We ran HSE06+D3(BJ) on the H interstitial near the amorphous SiO2/monolayer MoS2 interface (0.4 Å deep on the ML MoS2 side of interface 1, +1 charge state bonded to 1 O, -1 charge state bonded to 1 S) (remark: one site in one model; a metastable level; this method missed its lab check) and found that its vertical 0 → -1 transition level above the valence band maximum of monolayer MoS2 is 2.10 eV, its relaxation energy after the vertical transition from charge 0 to -1 is 0.30 eV, its vertical -1 → 0 transition level above the valence band maximum of monolayer MoS2 is 1.57 eV, its relaxation energy after the vertical transition from charge -1 to 0 is 0.23 eV and its mass-weighted distortion ΔQ (0/-1) is 3.3 amu^½ Å.